| formula | space group | case | theory | result |
|---|---|---|---|---|
| Hf1 O8 Pb1 Sr4 | P2/m, No. 10 | +4.5% shear, axes [001] and [010] | hybrid DFT (HSE06) | computed minimum vertical band gap 3.493 eV; E_strain 6.297 meV per atom; stress in shear 2.953 GPa |
| InAl2N3 | P3m1 | +3% uniaxial strain along [0001], other dimensions held | DFT-PBEsol | computed minimum vertical band gap 0.874 eV |
| GeSi5 | I-4m2 | at 3 GPa | SCAN0 | computed minimum vertical band gap 1.914 eV |
| RbK2ReO4 | I-4 | +1.6% biaxial strain in the (001) plane, other dimensions held | hybrid DFT (HSE06) | computed minimum vertical band gap 3.423 eV; E_strain 2.977 meV per atom; average in-plane stress (tensile positive) 1.422 GPa |
| S5 Se1 Zr3 | R3, No. 146 | - | r2SCANh | computed minimum vertical band gap 2.137 eV |
| MgC2 | C2/m | - | DD-r2SCANH | computed minimum vertical band gap 5.734 eV |
| Cl1 In1 | Cmcm, No. 63 | - | DD-RSH-CAM | computed minimum vertical band gap 2.089 eV |
| Pb3 S4 | Pbam, No. 55 | - | hybrid DFT (HSE06) | computed minimum vertical band gap 0.494 eV |
| Br2 P1 Sb1 Sr4 | I-4m2, No. 119 | at a pressure of 4 GPa | LDA (VWN) | computed minimum vertical band gap 0.729 eV |
| YSbO4 | Cmmm | - | mBJ | computed minimum vertical band gap 3.004 eV |
| Be1 Hg1 Te3 Zn1 | P3m1, No. 156 | - | DFT (r2SCAN) | computed minimum vertical band gap 1.008 eV |
| YAlN2 | P3m1 | - | GW (G₀W₀@PBE) | computed minimum vertical band gap 3.400 eV |
| Al1 Sc1 Se3 Te1 Zn1 | P1, No. 1 | at the lattice parameters of ZnGaAlSe3Te | evGW@r2SCAN | computed minimum vertical band gap 3.437 eV |
| Cs1 Hg1 K1 O2 | I4mm, No. 107 | - | LAK | computed minimum vertical band gap 2.373 eV |
| Be3 Mg1 Se1 Te3 | R3m, No. 160 | - | TM | computed minimum vertical band gap 1.775 eV |
| Ca2AuP | R3m | - | DFT (r2SCAN) | computed minimum vertical band gap 0.789 eV |